Simulation summary

Calculations on Y2Sc3N5 (R-3m, No. 166) ((0001) plane strained biaxially by -0.5%) with PET-OMat-S+D3(BJ) (machine-learned potential) yield an energy relative to the unstrained structure of 0.836 meV per atom and an average in-plane normal stress (+ tensile, − compressive) of -2.137 GPa.
Calculations on MnFe2Pd4Ni5 (P4mm, No. 99) ((110) plane strained biaxially by -3.6%) with PET-OMat-S (machine-learned potential) yield an energy relative to the unstrained structure of 29.03 meV per atom and an average in-plane normal stress (+ tensile, − compressive) of -10.90 GPa.
With SevenNet-l3i5 (machine-learned potential), we obtain for ordered Zr0.5Ti0.5N (R-3m, No. 166) ((0001) plane strained biaxially by +0.8%) an energy relative to the unstrained structure of 1.747 meV per atom and an average in-plane normal stress (+ tensile, − compressive) of 3.175 GPa.
With PET-OMat-S (machine-learned potential), we obtain for WO2Cl (P4/mmm, No. 123) ((001) plane strained biaxially by +1.6%) an energy relative to the unstrained structure of 13.43 meV per atom and an average in-plane normal stress (+ tensile, − compressive) of 6.905 GPa.
Calculations on SnF2 (P41212, No. 92) (+1.6% strain applied along the [100] axis) with PET-OMat-S (machine-learned potential) yield an energy relative to the unstrained structure of 0.130 meV per atom and an axial stress under uniaxial loading (tensile positive) of 0.153 GPa.
Calculations on Sr2Hf7O16 (R-3, No. 148) ((0001) in-plane biaxial strain of -2.25%, no out-of-plane cell relaxation) with MACE-MPA-0 (machine-learned potential) yield an energy relative to the unstrained structure of 18.46 meV per atom and an average in-plane normal stress (+ tensile, − compressive) of -10.94 GPa.
With rigid-ion Morse (force field), we obtain for SnSiO4 (P2) (-1% biaxial strain in the (001) plane) an energy relative to the unstrained structure of 0.343 meV per atom and an average in-plane normal stress (+ tensile, − compressive) of -0.355 GPa.
Calculations on CdZnAsI (R3m, No. 160) ((0001) plane strained biaxially by -3%) with DFT-LDA yield an energy relative to the unstrained structure of 23.88 meV per atom and an average in-plane normal stress (+ tensile, − compressive) of -4.536 GPa.
Calculations on Ge3Si (P63mc) (-0.8% biaxial strain in the (0001) plane) with DFT (PBEsol) yield an energy relative to the unstrained structure of 1.717 meV per atom and an average in-plane normal stress (+ tensile, − compressive) of -1.541 GPa.
With PET-OMAD-S (machine-learned potential), we obtain for ordered Zr0.25Ti0.75Si0.75Ge0.25 (Pm, No. 6) ((010) plane strained biaxially by -1.5%) an energy relative to the unstrained structure of 5.726 meV per atom and an average in-plane normal stress (+ tensile, − compressive) of -4.005 GPa.
With PET-OMat-S (machine-learned potential), we obtain for TiMo3Co8 (P-4m2, No. 115) ((001) in-plane biaxial strain of +2%, no out-of-plane cell relaxation) an energy relative to the unstrained structure of 13.26 meV per atom and an average in-plane normal stress (+ tensile, − compressive) of 8.468 GPa.
With MACE-MPA-0 (machine-learned potential), we obtain for LaLuO3 (P3m1, No. 156) ((0001) plane strained biaxially by +1.2%) an energy relative to the unstrained structure of 3.079 meV per atom and an average in-plane normal stress (+ tensile, − compressive) of 2.748 GPa.